Calculated properties

* charge-compensated Mg-doped tetragonal Hf0.25Zr0.75O2 (P42/nmc) with Mg on 3.12% of cation sites and vacancies on 1.56% of O sites, zero pressure, one Zr24Hf7MgO63 SQS: HSE06 on r²SCAN+rVV10 geometries (remark: not checked against measurements) highest filled level relative to the polar Pca21 phase's (aligned at the anions) -0.12 eV, lowest empty level relative to the polar Pca21 phase's (aligned at the anions) 0.42 eV
* clean m-ZrO2(-111), C atom (in C3H5O2; bonded to 3 H and C) of reacted EtCOOH (split into C3H5O2 (on Zr) and H (on O)), adsorbate coverage of 0.75 per nm²: HSE06 ΔSCF on r²SCAN+rVV10 geometries (remark: not checked against measurements; other products may be lower) core-level C 1s binding-energy shift (relative to C bonded to 3 H and C in gaseous EtCOOH) -0.84 eV
* monoclinic HfO2 in P21/c, Nb on Hf's site next to Sc on Hf's site, charge +1, spin 1/2, about C1 symmetry, nucleus: O with 2 Hf at 2.04 Å and 1 Sc at 2.13 Å, 2.71 Å from the atom with the most spin: r²SCAN on HSE06 geometries (remark: in a test radical the isotropic part was over 25% off the all-electron value) isotropic ¹⁷O hyperfine coupling a -12.0 MHz, axial ¹⁷O hyperfine coupling b (A∥ = a + 2b) -12.7 MHz
* transition state for the gas-phase ligand-exchange reaction BCl2CH2CH3 + Zn(C2H5)2 → BCl(CH2CH3)2 + Zn(C2H5)Cl, singlet-state reaction: ωB97X-D3(BJ) B-Cl distance (breaking bond) 1.81 Å, B-Cl Mayer bond order (breaking bond) 1.14, Zn-C distance (breaking bond) 2.01 Å, Zn-C Mayer bond order (breaking bond) 0.80, B-C distance (forming bond) 2.44 Å, B-C Mayer bond order (forming bond) 0.20